Computed values

strontium disilicide (SrSi2) (space group R-3m) by DFT (LDA) → bulk modulus B 64 GPa; vs expt.: SrSi2 (SrSi2 type, P4332): bulk modulus 50.3 GPa
TiMo (space group Cmmm), -1.6% uniaxial strain along [010] by PBEsol+SOC → mean density of states in a window of roughly ±0.2 eV centred on EF 1.260 states/eV per atom, average electron speed at the Fermi level 4.271 10⁵ m/s
CdZn3S2Te2 (space group Amm2), Ima2 order by DFT-PBEsol → mass density 5.266 g cm⁻³, average nearest-neighbour interatomic distance 2.455 Å, cell length a 4.099 Å, length of lattice vector b 8.314 Å, c-axis length 11.62 Å
RbLaS2 (space group R-3m), -1% biaxial strain in the (0001) plane by DFT-PBE → frequency of the lowest Γ-point optical mode (negative values denote imaginary frequencies) 64.42 cm^-1